Computed values

| Compound | Space group | System | Theory | Remark | Theoretical min. direct gap [eV] |
|---|---|---|---|---|---|
| Ca2WMoO8 | C2 | uniaxial strain ∥ [010]: -2.4% | optB88-vdW | - | 3.176 |
| Cd3Zn3STe5 | Cm | (001)-plane biaxial strain: -1.5% | HSE06@PBE | - | 1.432 |
| TeSO6 | R-3 | pressurized to 1.5 GPa | LDA | - | 1.861 |
| In3GaPAs3 | R3m | +3% uniaxial strain along [11-20] | PBEsol | doubtful: the gap is so narrow that the bands may be crossed or inverted | 0.078 |
| KLa2TaO6 | P4mm | - | HSEsol | - | 3.511 |
| K2TeOF4 | Cmcm | pressurized to 10 GPa | r²SCAN | - | 5.038 |
| Pb3Zr2O7 | I4/mmm | pressurized to 3 GPa | revPBE | - | 2.167 |
| KCO2 | Pbam | - | HSE06 | - | 4.469 |